AlN in the NaCl (B1) structure containing 16.7% boron on the metal sites, stress-free, one quasi-random Al40B8N48 cell by HSE06 on r2SCAN+rVV10 geometries (remark: the same calculation in r2SCAN+rVV10 missed its lab check) → ΔE relative to wurtzite 399.0 meV per formula unit
Al(CH₃)₂Cl(ads) → Al(CH₃)₂(ads) + Cl(ads) on Al-terminated Al₃Ti(110) by harmonic transition-state theory on r2SCAN+rVV10//rev-vdW-DF2 (remark: the same calculation in rev-vdW-DF2 missed its lab check on barriers; an adsorbate has partly split; only an estimate, as no saddle converged) → log10 k_fwd (s⁻¹) at 200 °C 13.0, log10 k_fwd (s⁻¹) at 300 °C 13.1, log10 k_fwd (s⁻¹) at 400 °C 13.1
a free-standing (100) film of 6 cation layers cut from polar orthorhombic (Pca21) ZrO2, polar axis c, with 1 NH3 taken up on each face per 26 Å² cell by r2SCAN+rVV10 (remark: not checked against measurements) → surface energy σ (mean of both faces, relative to the crystal and free NH3 at 0 K) 0.98 J/m2, energy measured from the monoclinic (P21/c) bulk and a reservoir of free NH₃ at 0 K 296.5 meV per cation, energy of the uncleaved crystal above the bulk monoclinic phase (space group P21/c) 34.8 meV per cation, E_ads per NH₃ on the clean slab (negative if exothermic) -1.267 eV
amorphous multicomponent oxide with In, Ga and Zn cations in a mole ratio of 1:3:6, Zn atom (bonded to 4 O at 1.90 to 2.10 Å), defect-free, quenched sample 2 by HSE06 on r2SCAN geometries (remark: such values missed their lab check; a learned potential made the glass) → electric quadrupole interaction constant C_Q(⁶⁷Zn) 25.6 MHz
Si in place of Hf paired with a vacancy of O at the 180° domain wall on (010) in polar orthorhombic (Pca21) HfO2, with the tetragonal pattern reversed and the polar layers in register, which is locally Pbca, charge 0, defect at (0, 0, 0) and (0.25, -0.25, -0.25) of the non-polar parent's cell, 3-fold O site, one defect per 53 Å² of wall, wall moving with oxygen crossing the cation plane by PBEsol on r2SCAN+rVV10 geometries (remark: not checked against measurements) → barrier to domain-wall motion in the defect-free reference, same wall area 0.806 eV
the reaction CH3OH* → CH3O* + H* on Ru(0001) precovered with 1.3 PhEt per nm², 1.59 nm² cell, PhEt: ethylbenzene by harmonic transition-state theory on r2SCAN+rVV10//rev-vdW-DF2 (remark: the same calculation in rev-vdW-DF2 missed its lab check on clean surfaces' barriers; any barrier to entering the layer is left out) → log10 of the reactive sticking coefficient at 300 °C, neglecting site blocking by the layer -0.7
low-density non-crystalline InGaZnO₄ (mass density 4.75 g/cm³), 10 non-hydroxyl O atoms (those within 4 Å of the defect) at interstitial H (charge +1; as a hydroxyl; nearest metals Zn at 2.6 Å, In at 2.6 Å, In at 2.7 Å, Ga at 3.3 Å and Ga at 3.6 Å) by DFT (r2SCAN) (remark: not checked against measurements; a learned potential made the glass; includes a lasting rearrangement of the glass; without the cell's charged background, about 0.2 eV higher per unit of positive charge) → mean initial-state ΔEB(O 1s) relative to the same atoms with no defect 0.09 eV
a-Ta₅₄Al₃₆C₁₀, melt-quenched, atoms at rest by PBEsol + Kubo-Greenwood (remark: the same calculation in r2SCAN missed its lab check on glasses; a learned potential made the glass) → resistivity at 0 K 184 micro-ohm cm
gaseous SiEt(OMe), name: ethyl(methoxo)silicon by ωB97M-V//ωB97X-D3(BJ) → multiplicity of the most stable spin state 1
gas-phase dissociative ionization e⁻ + InCl3(thf) → InCl2(thf) + Cl⁺ + 2 e⁻, thf: tetrahydrofuran by PBE0-D3(BJ)//ωB97X-D3(BJ) (remark: not checked against measurements) → thermochemical reaction threshold ΔE(0 K) 16.88 eV
antiparallel-stacked PtS₂ bilayer (interlayer sliding, AbC AcB → AbC BaC), under a vertical pressure of 8 GPa, sites lettered from the bottom, anions in capitals by rev-vdW-DF2 (remark: not checked against measurements) → lattice constant (fixed at the monolayer value) 3.547 Å, change in the electrostatic potential step (top vacuum minus bottom vacuum) -360.8 mV, switchable 2D polarization (half the absolute change in out-of-plane dipole moment per unit area) 1.597 pC/m, monolayer C11^2D 86.3 N/m, monolayer C12^2D 23.8 N/m
Langmuir–Hinshelwood step Ni(CH₂CHCH₂)₂* + H* → Ni(CH₂CHCH₂)* + CH₃CHCH₂* on the Ni-terminated (100) face of δ-Ni₂Si (lattice parameters b < a < c) by harmonic transition-state theory on RPBE//rev-vdW-DF2 (remark: the barrier may be far too high, as the path may not begin at the reactant's lowest pose) → 200 °C forward rate constant per site at unit coverages, log10(k/s⁻¹) 5.8, 300 °C forward rate constant per site at unit coverages, log10(k/s⁻¹) 7.1, 400 °C forward rate constant per site at unit coverages, log10(k/s⁻¹) 8.0, log10(k_rev/s⁻¹) at 300 °C, per site at unit coverages -1.4